crystal  symmetry  system  method  remark  result
Ta2Nb5N7  P-6m2  -  r²SCANh+SOC  doubtful  theoretical E<sub>LUMO</sub> − E<sub>HOMO</sub> 0.055 eV
Cs2KIrO6  Fm-3m  Cl substituting for O, 1 in 24  PBEsol  -  theoretical largest energy gap near the Fermi level 0.500 eV; theoretical E<sub>LUMO</sub> − E<sub>HOMO</sub> 0.000 eV